DFT results

| Compound | Symmetry | Theory | γ [mJ/(mol K²)] |
|---|---|---|---|
| InGeTe$_{2}$ | R$\bar{3}$m | PBEsol with the coupling to phonons | 7.82 |
| WMo$_{3}$Re$_{4}$ | Pmm2 | PBEsol with the coupling to phonons | 42.07 |
| Ba$_{3}$Bi$_{4}$O$_{12}$ | Im$\bar{3}$ | PBEsol with the coupling to phonons | 6.00 |
| Li3PtGe2 | I41/amd | PBEsol with the coupling to phonons | 5.25 |
| yttrium platinum borocarbide (YPt$_{2}$B$_{2}$C) | I4/mmm | PBEsol with the coupling to phonons | 13.47 |
| La$_{3}$S$_{4}$ | I$\bar{4}$3d | PBEsol with the coupling to phonons | 38.69 |
| Ti$_{2}$Nb$_{3}$B$_{2}$ | Pmmn | PBEsol with the coupling to phonons | 26.26 |
| TiWC$_{2}$ | R$\bar{3}$m | PBEsol with the coupling to phonons | 5.05 |